DFT results

formula & space group & case & functional & result \\
\hline
orthorhombic LaZn₃ & Pmmn & on the lattice of LaAl3 & r²SCAN & mean distance to the nearest neighbour 2.798 Å; mean distance from the Zn site to its first shell of neighbours 2.953 Å \\
tetragonal Ca₄ZnO₅ & I4 & +5.4% shear strain between [001] and [110] & HSE & mean distance to the nearest neighbour 2.241 Å; shortest distance from Zn to its first shell of neighbours 2.048 Å; longest distance from Zn to its first shell of neighbours 2.293 Å \\
tetragonal ordered W₀.₃₇₅Mo₀.₆₂₅ & P4̄m2 & on the lattice of Ta3Mo5 & r²SCAN & mean distance to the nearest neighbour 2.770 Å; mean distance from the W site to its 8 nearest neighbours 2.772 Å \\
trigonal ordered Sc₀.₅Al₀.₅N & P3m1 & -2.4% biaxial strain in the (0001) plane, other dimensions held & r²SCAN & mean distance to the nearest neighbour 1.927 Å; shortest distance from Sc to its first shell of neighbours 1.998 Å; longest distance from Sc to its first shell of neighbours 2.127 Å \\
Mn3PtC & P-4m2 & on the lattice of Mn3PtN & GGA-PBEsol & mean distance to the nearest neighbour 2.060 Å; mean distance from the C site to its 6 nearest neighbours 1.919 Å \\
triclinic CdAl₂SeTe₃ & P1 & +3% uniaxial strain along [010], other dimensions held & r²SCAN & mean distance to the nearest neighbour 2.560 Å; shortest distance from Te to its first shell of neighbours 2.639 Å; longest distance from Te to its first shell of neighbours 2.865 Å \\
trigonal PdAuNiSn₂ & P3m1 & +1% biaxial strain in the (10-10) plane, other dimensions held & r²SCAN & mean distance to the nearest neighbour 2.669 Å; shortest distance from Au to its first shell of neighbours 2.686 Å; longest distance from Au to its first shell of neighbours 3.305 Å \\
4H-ZnS & - & +1.6% uniaxial strain along [0001], other dimensions held & r²SCAN & mean distance to the nearest neighbour 2.343 Å; shortest distance from Zn to its first shell of neighbours 2.342 Å; longest distance from Zn to its first shell of neighbours 2.358 Å \\
hexagonal ScTiN & P6̄m2 & on the lattice of ScZrN & r²SCAN & mean distance to the nearest neighbour 2.362 Å; mean distance from the Ti site to its first shell of neighbours 2.973 Å \\
SrZn2O3 & Immm & -4.5% biaxial strain in the (001) plane, other dimensions held & GGA-PBEsol & mean distance to the nearest neighbour 2.067 Å; shortest distance from Sr to its first shell of neighbours 2.555 Å; longest distance from Sr to its first shell of neighbours 2.572 Å \\
Pd2Cu2Sn & I4mm & on the lattice of Au2Cu2Sn & r²SCAN & mean distance to the nearest neighbour 2.678 Å; mean distance from the Pd site to its first shell of neighbours 2.896 Å \\
tetragonal HfZr₂TiO₈ & P4̄2m & +1% biaxial strain in the (100) plane, other dimensions held & r²SCAN & mean distance to the nearest neighbour 2.004 Å; shortest distance from Zr to its first shell of neighbours 2.101 Å; longest distance from Zr to its first shell of neighbours 2.369 Å \\
monoclinic HfSi₄C₅ & Cm & on the lattice of GeSi4C5 & GGA-PBEsol & mean distance to the nearest neighbour 1.782 Å; mean distance from the Hf site to its 4 nearest neighbours 2.309 Å \\
rhombohedral CuGeSbTe & R3m & +3.6% shear strain between [0001] and [11-20] & r²SCAN & mean distance to the nearest neighbour 2.559 Å; shortest distance from Cu to its first shell of neighbours 2.532 Å; longest distance from Cu to its first shell of neighbours 2.555 Å \\
tetragonal RuIn₃ & P4₂/mnm & +2.4% biaxial strain in the (110) plane, other dimensions held & r²SCAN & mean distance to the nearest neighbour 2.708 Å; shortest distance from In to its first shell of neighbours 2.656 Å; longest distance from In to its first shell of neighbours 2.831 Å \\
α-GeTe & R3m & +2.25% shear strain between [0001] and [1-100] & HSE & mean distance to the nearest neighbour 2.804 Å; shortest distance from Ge to its first shell of neighbours 2.804 Å; longest distance from Ge to its first shell of neighbours 3.333 Å \\